* Sn$_{4}$GeS$_{5}$Se$_{5}$, neutral vacancy on the S sublattice (V$_{\mathrm{S}}$) (site 1 of 5) in a sheet, cell size N$_{atoms}$ = 30: PBEsol (remark: doubtful: the moment doesn't fit the electron count, so bands are partly filled on this k-mesh) net μ$_{spin}$ per cell 0.667 μ_B, highest spin magnetic moment among all atomic sites 0.097 μ_B
* delafossite CuAlO$_{2}$ (space group No. 166), Pd at the Al position (Pd$_{\mathrm{Al}}$), site fraction 1/13: r²SCAN+D3(BJ)-ATM net μ$_{spin}$ per cell 1 μ_B, highest spin magnetic moment among all atomic sites 0.674 μ_B
* MnSb$_{2}$S$_{4}$ (space group No. 2), N at the S position (N$_{\mathrm{S}}$) (site 2 of 4), site fraction 1/16: rVV10 (remark: not the ground state) net μ$_{spin}$ per cell 19 μ_B, highest spin magnetic moment among all atomic sites 4.253 μ_B
* Ba$_{3}$SrNb$_{2}$O$_{9}$ (space group No. 164), Lu at the Ba position (Lu$_{\mathrm{Ba}}$) (12-fold site), site fraction 1/9: WC (remark: doubtful: the run may have ended in a false, metastable or unconverged electronic or spin state) net μ$_{spin}$ per cell 0.001 μ_B, highest spin magnetic moment among all atomic sites 0.000 μ_B
* CdZn$_{5}$SSe$_{5}$ (space group No. 8), neutral vacancy on the Zn sublattice (V$_{\mathrm{Zn}}$) (site 2 of 5), cell size N$_{atoms}$ = 36: HSE06 (remark: doubtful: the k-mesh, or the interpolation on it, may be too coarse) net μ$_{spin}$ per cell 2 μ_B, highest spin magnetic moment among all atomic sites 0.240 μ_B
* double perovskite Sr$_{2}$GdNbO$_{6}$, Y at the Sr position (Y$_{\mathrm{Sr}}$), 25% Y substitution: PBEsol (remark: doubtful) net μ$_{spin}$ per cell 13.77 μ_B, highest spin magnetic moment among all atomic sites 6.806 μ_B
* Co2Ge3O8 (space group C2/m), Sn substituting for Ge (site 2 of 2), 1 in 6: PBEsol net μ$_{spin}$ per cell 12 μ_B, highest spin magnetic moment among all atomic sites 2.476 μ_B
* Cs$_{2}$MoCl$_{4}$Br$_{2}$ (space group No. 139), Ba at the Cs position (Ba$_{\mathrm{Cs}}$), site fraction 1/8: r²SCAN net μ$_{spin}$ per cell 9 μ_B, highest spin magnetic moment among all atomic sites 1.705 μ_B
* Ca$_{3}$AsP$_{2}$ (space group No. 189), Ga at the As position (Ga$_{\mathrm{As}}$), site fraction 1/6: PBEsol+SOC (remark: doubtful: the moment doesn't fit the electron count, so bands are partly filled on this k-mesh) net μ$_{spin}$ per cell 1.75 μ_B, highest spin magnetic moment among all atomic sites 0.291 μ_B, largest absolute orbital contribution to an atom's magnetic moment 0.006 μ_B
* Pb$_{8}$SSe$_{6}$Te (space group No. 65), neutral antisite Te on the Pb sublattice (Te$_{\mathrm{Pb}}$) (next to 6 Se), cell size N$_{atoms}$ = 32: r²SCAN (remark: doubtful: the moment doesn't fit the electron count, so bands are partly filled on this k-mesh) net μ$_{spin}$ per cell 0.582 μ_B, highest spin magnetic moment among all atomic sites 0.251 μ_B
* HfZr$_{2}$S$_{4}$Se$_{2}$ (space group No. 164), neutral vacancy on the Se sublattice (V$_{\mathrm{Se}}$), cell size N$_{atoms}$ = 63: rVV10 (remark: doubtful: the moment doesn't fit the electron count, so bands are partly filled on this k-mesh) net μ$_{spin}$ per cell 0.665 μ_B, highest spin magnetic moment among all atomic sites 0.066 μ_B
* In2Ga2S3Te (space group P3m1), neutral In vacancy (site 1 of 2), 32-atom cell: r²SCAN+D4 (remark: doubtful) net μ$_{spin}$ per cell 1 μ_B